crystal & space group & theory & (ρλ)_max (worst transport axis) [×10⁻¹⁶ Ω m²] \\
\hline
GaZn$_{4}$Ag$_{3}$Ba$_{2}$ & No. 115 & DFT (r2SCAN) & 35.4 \\